{"formula": "ordered Ba1.5Ca0.5HfSe4", "sg": "No. 164", "xc": "HSE06", "calculated band gap [eV]": 2.59}
{"formula": "scheelite SrWO4", "sg": "No. 88", "case": "+3% shear deformation between [001] and [100]", "xc": "evGW0@PBEsol", "calculated band gap [eV]": 7.09}
{"formula": "W4MoGe3", "sg": "No. 140", "case": "same cell size and shape as Nb4MoGe3", "xc": "vdW-DF-cx", "calculated band gap [eV]": 0.00}
{"formula": "PbZnSe2", "sg": "No. 26", "xc": "HSE06", "calculated band gap [eV]": 1.78}
{"formula": "WPd2Pt", "sg": "No. 139", "case": "+4.5% equibiaxial strain in (001), other strain components zero", "xc": "PBEsol", "calculated band gap [eV]": 0.00}
{"formula": "ordered Cs0.5Rb1.5PdH4", "sg": "No. 81", "case": "at a pressure of 1 GPa", "xc": "HSE06", "calculated band gap [eV]": 4.30}
{"formula": "Pb2Sn3O8", "sg": "No. 12", "case": "same cell size and shape as Ca2Sn3O8", "xc": "RS-DDH", "calculated band gap [eV]": 3.43}
{"formula": "Mo7Co", "sg": "R-3m", "xc": "PBEsol+DMFT", "remark": "not the ground state", "calculated band gap [eV]": 0.00}
{"formula": "RbAlP", "sg": "No. 12", "case": "same cell size and shape as RbInP", "xc": "SCAN", "calculated band gap [eV]": 0.73}
{"formula": "LaAg2AlPb", "sg": "No. 107", "case": "I4mm-ordered, unlike-pair fraction 100%", "xc": "r2SCAN", "calculated band gap [eV]": 0.00}
{"formula": "YTi2Al4", "sg": "No. 139", "xc": "SOGGA", "calculated band gap [eV]": 0.00}
{"formula": "ScGaAl2O6", "sg": "P-3m1", "case": "-3% uniaxial strain along [0001]", "xc": "PBEsol", "calculated band gap [eV]": 3.34}
{"formula": "S", "sg": "C2221", "xc": "HSE06+D3(BJ)", "calculated band gap [eV]": 2.68, "measured": "S (Fddd): band gap = 2.6 eV (300 K)"}
{"formula": "davemaoite (CaSiO3)", "sg": "No. 221", "xc": "HSE06", "calculated band gap [eV]": 5.83}
{"formula": "SrAg2GeO4", "sg": "No. 23", "xc": "PBEsol", "calculated band gap [eV]": 0.00}
{"formula": "Lu4AuCu2Ga", "sg": "No. 166", "case": "same cell size and shape as Sc4AuCu2Ga", "xc": "SOGGA", "calculated band gap [eV]": 0.00}